formula, space group, case, functional, remark, formation energy per atom [eV atom⁻¹], observed
rhombohedral ordered ZnSn0.5Si0.5O3, R3, -, MACE-MPA-0 (machine-learned potential), -, -1.91, -
tetragonal InAgAuCu, P4/mmm, "superlattice, 1/1 stacking", PET-MAD-S 1.6 (machine-learned potential), -, -0.03, -
trigonal ordered Sc0.5Ga0.5N, P3m1, -, PET-OMAD-S (machine-learned potential), -, -1.13, -
trigonal ordered Mg0.25Cd0.25Zn0.5O, P3m1, "superlattice, 3/3 stacking", DFT (PBEsol), -, -1.65, -
ScAlN2, I41/amd, -, DFT (PBEsol), -, -1.62, -
trigonal Nb2Zr2TaHfN6, P3m1, "superlattice, 1/1 stacking", PET-OMat-S (machine-learned potential), -, -1.38, -
tetragonal SrS2, I4/mmm, -, DFT (r2SCAN), -, -1.53, -
otavite (CdCO3), -, -, DFT (PBE), doubtful: it includes the strain energy of another functional's geometry, -1.37, "formation enthalpy = -750.6 kJ/mol (otavite, 298 K)"